Calculations on MoCo<sub>5</sub>RhGa (Pmmm) with r2SCAN meta-GGA (remark: doubtful: the cells may be in different spin or electronic states, so their differences needn't come from the stated change) yield a mixing enthalpy with respect to P4/mmm MoRh<sub>6</sub>Ga and P4/mmm MoCo<sub>6</sub>Ga of -32.51 meV atom⁻¹.